With r²SCAN+rVV10, we obtain for the reaction Cl* + H2 → H* + HCl on Cu(100), with half a layer of Cl in fourfold hollows (c(2×2)) (1.01 nm² supercell) a Bader charge of the reacting Cl atom at the transition state of -0.43 e.
With r²SCAN on r²SCAN+rVV10 geometries, we obtain for a surface O atom (bonded to H and Al; accepting an H bond from O; 0.5 Å below the surface's top heavy atom) of amorphous Al$_{2}$O$_{3}$ with 7.2 OH groups/nm² (remark: one small patch, and a learned potential made the glass; the surface is metastable, as it has a lower form) a Bader charge of O (ground state) of -1.44 e and a Bader charge of O (with the core hole, counting its charge) of -0.81 e.
Calculations on a Ga atom (bonded to 4 O at 1.82 to 1.86 Å) (the 2nd highest in coupling of 3 such) in amorphous Ga-Zn-O with Ga:Zn = 5:1 (no defects, quench #1) with r²SCAN with semicore states (remark: such values missed their lab check; a learned potential made the glass) yield a quadrupole coupling C_Q of ⁷¹Ga of 8.9 MHz.
With r2SCAN, we obtain for an In atom (with a share of the trapped electrons; neighbours O at 2.11, 2.15 and 2.18 Å; nearest metal Zn at 2.60 Å; 2.73 Å from the defect) at interstitial H (charge -1; as a hydroxyl; nearest metals Ga at 2.5 Å, Zn at 2.5 Å, In at 2.7 Å, Zn at 3.0 Å and In at 3.1 Å) in InGaZnO$_{4}$ (amorphous, low density, 5.24 g/cm³) (remark: such values missed their lab check, which had only other elements; a learned potential made the glass; it may ionize in a larger cell; metals trap two of the electrons, and in HSE06 such forms are almost never as stable as charge +1; includes a lasting rearrangement of the glass; the sign means little, as η is near 1) a quadrupole coupling C_Q of ¹¹⁵In of 299 MHz and a field-gradient asymmetry η of 0.91.
With rev-vdW-DF2//r²SCAN+rVV10, we obtain for the reaction O-H* + B2H6 → O-B2H5* + H2 (first ligand exchange) on α-cristobalite SiO$_{2}$(101) terminated by 4.9 non-geminal single silanol groups per nm² (1.63 nm² surface cell) (remark: r2SCAN+rVV10 missed its lab check on barriers; a lower path may exist; other bonds change too) an activation barrier (from the adsorbed state) of 0.89 eV, a transition-state energy (relative to the separated reactants) of 0.63 eV, a reverse barrier (from the adsorbed products) of 0.66 eV and an overall barrier (largest rise from any state to a later one, desorption included) of 0.89 eV.
With r2SCAN, we obtain for an In atom (bonded to 5 O; 2.90 Å from the defect) at interstitial H (charge +1; as a hydroxyl; nearest metals Zn at 2.2 Å, Ga at 2.4 Å, In at 2.5 Å, In at 2.8 Å and In at 2.9 Å) in a-In–Ga–Zn–O with cation ratio In:Ga:Zn = 5:1:3 (remark: not checked against measurements; a learned potential made the glass; without the cell's charged background, about 0.2 eV higher per unit of positive charge; with the core hole its sign may differ) an initial-state In 1s binding-energy shift (relative to its element's mean in the defect-free film) of 0.11 eV and an initial-state In 1s binding-energy shift (relative to the same atom without the defect) of 0.00 eV.
Calculations on gaseous SiCl3(OPh) (name: trichloro(phenoxy)silane) with ωB97M-V//ωB97X-D3(BJ) yield a change in the cation's energy on relaxing from the neutral's geometry of -0.56 eV.
With PBEsol on HSE06 geometries, we obtain for the complex formed by a B-on-C substitution and an O-on-C substitution ($\mathrm{B_{C}}$–$\mathrm{O_{C}}$) in 4H-SiC (4H polytype, charge 0, spin 1/2, on the hexagonal site of C and the quasi-cubic site of C, about Cs symmetry, nucleus: Si with 4 C at 1.86 to 1.90 Å, 3.09 Å from the atom with the most spin, mean of 2 alike) a net spin on the atom (in its Voronoi cell) of 0.012 electrons.
With harmonic transition-state theory on rev-vdW-DF2, we obtain for bond scission in Ta(NH$_{2}$)F$_{5}$* to give TaF$_{5}$* and NH$_{2}$* on the N-terminated ε-TaN(10-11) slab (remark: this method missed its lab check on barriers; a bond is so stretched that an adsorbate may be little more than its pieces; the barrier may be far too high, as the path may not begin at the reactant's lowest pose) a log10 of the forward rate constant in s⁻¹ (200 °C) of 3.8, a log10 of the forward rate constant in s⁻¹ (300 °C) of 5.7 and a log10 of the forward rate constant in s⁻¹ (400 °C) of 7.0.
Calculations on the gas-phase dissociation W(CF3)Cl5⁻ → WCl5 + CF3⁻ with ωB97M-V//ωB97X-D3(BJ) (remark: not checked against measurements; far from the other functionals) yield a dissociation energy at 0 K of 3.45 eV.
Calculations on N trapped at a vacancy of Al in AuAl2 [Fm-3m] (N next to 4 Al, one Au atom moved from its own site to a site of Al, including the vacancy's formation, N taken from NH3 with release of H2, removed Al referred to the pure element) with RPBE on rescaled r²SCAN geometries (remark: not checked against measurements) yield a solution energy (without zero-point energy) of 2.74 eV and a solution energy (with zero-point energy from r2SCAN) of 2.33 eV.
Calculations on Pca2₁ Hf$_{0.5}$Zr$_{0.5}$O$_{2}$ with 18.8% Cr on cation sites, compensated by vacancies on 4.69% of O sites (zero external stress, random alloy modelled by one Hf$_{13}$Zr$_{13}$Cr$_{6}$O$_{61}$ SQS) with LDA (remark: not checked against measurements; uncertain, as one strain is very soft) yield a Hill bulk modulus of 177 GPa and a Hill shear modulus of 84 GPa.
With HSE06 on r²SCAN geometries, we obtain for interstitial Co in a-SiCN:H with 39 at.% H (midgap Fermi level) (remark: not checked against measurements; the glass is a bond-switching model) a most stable charge state of 1 e.
With binary-encounter-Bethe (BEB) theory on Hartree-Fock orbitals with an ωB97M-V threshold, we obtain for gaseous AlH2Cl (name: chlorodihydridoaluminium) (remark: not checked against measurements) a total electron-impact ionization cross section at 100 eV of 6.50 Å², a total electron-impact ionization cross section at 200 eV of 4.85 Å², a total electron-impact ionization cross section at 500 eV of 2.70 Å² and a total electron-impact ionization cross section at 1000 eV of 1.60 Å².
With optB88-vdW//rev-vdW-DF2, we obtain for CH3CH2CH2 adsorbed on Mo(321) (remark: the same calculation in rev-vdW-DF2 missed its lab check) a formation energy (against CH4(g) and H2(g)) of 0.72 eV.
Calculations on the reaction Ni(CH2CHCH2)(Cp)* → Ni(CH2CHCH2)* + (Cp)* on Ni-terminated δ-Ni2Si(100) (axes b < a < c) with rev-vdW-DF2 (remark: the saddle has no imaginary mode on a rigid slab) yield a Ni-C distance in the transition state (breaking bond) of 3.15 Å, a net Bader charge on the adsorbate in the transition state of -0.67 e and a zero-point correction to the forward barrier of -0.05 eV.